La2MgNi4Si3 (P-4m2) by r²SCAN -> volume-normalised absorption cross-section of a small spherical particle in water over 400–700 nm 20 μm²/μm³, volume-normalised absorption cross-section of a small spherical particle in water over 700–1350 nm 7.2 μm²/μm³
Ti3TaN (Pm-3m) by r²SCAN -> volume-normalised absorption cross-section of a small spherical particle in water over 400–700 nm 13 μm²/μm³, volume-normalised absorption cross-section of a small spherical particle in water over 700–1350 nm 4.1 μm²/μm³
VRhIrZn (F-43m) by r²SCAN -> volume-normalised absorption cross-section of a small spherical particle in water over 400–700 nm 7.2 μm²/μm³, volume-normalised absorption cross-section of a small spherical particle in water over 700–1350 nm 3.0 μm²/μm³
Hf2TiZn3 (P4/mmm) by r²SCAN -> volume-normalised absorption cross-section of a small spherical particle in water over 400–700 nm 14 μm²/μm³, volume-normalised absorption cross-section of a small spherical particle in water over 700–1350 nm 3.9 μm²/μm³
Nb2VW2Mo4 (C2/m) by r²SCAN -> volume-normalised absorption cross-section of a small spherical particle in water over 400–700 nm 11 μm²/μm³, volume-normalised absorption cross-section of a small spherical particle in water over 700–1350 nm 3.8 μm²/μm³
Ti8Ga2C3N3 (P-3m1) by r²SCAN -> volume-normalised absorption cross-section of a small spherical particle in water over 400–700 nm 16 μm²/μm³, volume-normalised absorption cross-section of a small spherical particle in water over 700–1350 nm 4.5 μm²/μm³
Ti5Fe3 (P4/mmm) by r²SCAN -> volume-normalised absorption cross-section of a small spherical particle in water over 400–700 nm 8.5 μm²/μm³, volume-normalised absorption cross-section of a small spherical particle in water over 700–1350 nm 3.5 μm²/μm³
Fe4Ni3Si (Immm) by r²SCAN -> volume-normalised absorption cross-section of a small spherical particle in water over 400–700 nm 15 μm²/μm³, volume-normalised absorption cross-section of a small spherical particle in water over 700–1350 nm 4.9 μm²/μm³
Ba2AlGe3 (Fmmm) by r²SCAN -> volume-normalised absorption cross-section of a small spherical particle in water over 400–700 nm 16 μm²/μm³, volume-normalised absorption cross-section of a small spherical particle in water over 700–1350 nm 11 μm²/μm³
Hf2CuSi (P2_1/m) by r²SCAN -> volume-normalised absorption cross-section of a small spherical particle in water over 400–700 nm 20 μm²/μm³, volume-normalised absorption cross-section of a small spherical particle in water over 700–1350 nm 7.1 μm²/μm³
YPt2Al2 (P4/nmm) by r²SCAN -> volume-normalised absorption cross-section of a small spherical particle in water over 400–700 nm 26 μm²/μm³, volume-normalised absorption cross-section of a small spherical particle in water over 700–1350 nm 5.1 μm²/μm³
LaPd10Cu2 (Fmmm) by r²SCAN -> volume-normalised absorption cross-section of a small spherical particle in water over 400–700 nm 15 μm²/μm³, volume-normalised absorption cross-section of a small spherical particle in water over 700–1350 nm 5.1 μm²/μm³